Rh_4 adsorbed on pristine β-Si$_3$N$_4$(0001), minimum-energy piled-up or vertical arrangement
functional: r2SCAN+rVV10
remark: the surface is metastable, as it has a lower form
minimum Rh-Rh interatomic distance in the cluster: 2.42 Å
nearest-neighbour distance to surface N: 1.97 Å
Q$_{Bader}$ of the cluster: -0.23 e
total Hirshfeld spin moment of the cluster: 1.7 μ_B
cluster adhesion energy referenced to the unrelaxed gas-phase cluster in its supported shape (positive means bound): 11.51 eV

Rh4 cluster adsorbed on clean GaN(10$\bar{1}$0), minimum-energy piled-up or vertical arrangement
functional: r2SCAN+rVV10
minimum Rh-Rh interatomic distance in the cluster: 2.39 Å
nearest-neighbour distance to surface N: 2.12 Å
Q$_{Bader}$ of the cluster: 0.21 e
total Hirshfeld spin moment of the cluster: 3.9 μ_B
cluster adhesion energy referenced to the unrelaxed gas-phase cluster in its supported shape (positive means bound): 6.85 eV